Calculations on interstitial B diffusion in hexagonal TaN (P-6m2) (resting state: B_N + kicked-out N) with RPBE on rescaled r2SCAN geometries (remark: not checked against measurements; the path seems to pass a lower site, so the real barrier is higher; reaching this path from the most stable site may cost more) yield a 3D migration energy barrier E_m without zero-point correction of 2.86 eV and a 3D diffusion barrier with r2SCAN zero-point correction of 2.85 eV.

Calculations on interstitial O diffusion in cubic Ta (Im-3m) with r2SCAN+rVV10 on rescaled r2SCAN geometries (remark: the same calculation in r2SCAN missed its lab check on diffusivities) yield a 3D migration energy barrier E_m without zero-point correction of 1.08 eV and a 3D diffusion barrier with r2SCAN zero-point correction of 1.06 eV.

With r2SCAN+rVV10 on rescaled r2SCAN geometries, we obtain for interstitial Br diffusion in cubic Rh (Fm-3m) (remark: not checked against measurements; the small cell strains the interstitial, raising its energy; the small cell strains the saddle, raising its energy) a 3D migration energy barrier E_m without zero-point correction of 1.33 eV and a 3D diffusion barrier with r2SCAN zero-point correction of 1.31 eV.

Calculations on S migration by the interstitial mechanism in TiSi2 (Fddd) (at rest S takes a site of Si and pushes that atom out) with r2SCAN+rVV10 on rescaled r2SCAN geometries (remark: not checked against measurements) yield a 3D migration energy barrier E_m without zero-point correction of 1.27 eV and a 3D diffusion barrier with r2SCAN zero-point correction of 1.26 eV.

Calculations on interstitial C diffusion in cubic AuAl2 (Fm-3m) with RPBE on rescaled r2SCAN geometries (remark: not checked against measurements) yield a 3D migration energy barrier E_m without zero-point correction of 0.80 eV and a 3D diffusion barrier with r2SCAN zero-point correction of 0.74 eV.

Calculations on interstitial C diffusion in orthorhombic Ni2Si (Pnma) with RPBE on rescaled r2SCAN geometries (remark: not checked against measurements) yield a 3D migration energy barrier E_m without zero-point correction of 1.33 eV and a 3D diffusion barrier with r2SCAN zero-point correction of 1.29 eV.

With PBEsol on rescaled r2SCAN geometries, we obtain for F migration by the interstitial mechanism in TiAlN2 (I41/amd) (at rest F takes a site of N and pushes that atom out) (remark: not checked against measurements; reaching this path from the most stable site may cost more) a 3D migration energy barrier E_m without zero-point correction of 1.30 eV and a 3D diffusion barrier with r2SCAN zero-point correction of 1.32 eV.

Calculations on interstitial He diffusion in cubic Ir (Fm-3m) with r2SCAN+rVV10 on rescaled r2SCAN geometries (remark: not checked against measurements) yield a 3D migration energy barrier E_m without zero-point correction of 0.18 eV and a 3D diffusion barrier with r2SCAN zero-point correction of 0.17 eV.

With PBEsol on rescaled r2SCAN geometries, we obtain for interstitial N diffusion in orthorhombic RhSi (Pnma) (remark: not checked against measurements) a 3D migration energy barrier E_m without zero-point correction of 1.79 eV and a 3D diffusion barrier with r2SCAN zero-point correction of 1.76 eV.

With DFT-r2SCAN, we obtain for interstitial Cl diffusion in cubic Ni3Al (Pm-3m) (remark: not checked against measurements; run without spin, though r2SCAN would give the crystal moments; the small cell strains the interstitial, raising its energy; the small cell strains the saddle, raising its energy) a 3D migration energy barrier E_m without zero-point correction of 1.17 eV and an activation barrier for 3D migration including zero-point vibrational energy of 1.14 eV.

Calculations on B migration by the interstitial mechanism in RhAl (Pm-3m) with DFT-r2SCAN (remark: not checked against measurements) yield a 3D migration energy barrier E_m without zero-point correction of 0.72 eV and an activation barrier for 3D migration including zero-point vibrational energy of 0.69 eV.

With r2SCAN+rVV10 on rescaled r2SCAN geometries, we obtain for interstitial Cl diffusion in cubic RuAl (Pm-3m) (remark: not checked against measurements; the small cell strains the saddle, raising its energy) a 3D migration energy barrier E_m without zero-point correction of 1.46 eV and a 3D diffusion barrier with r2SCAN zero-point correction of 1.45 eV.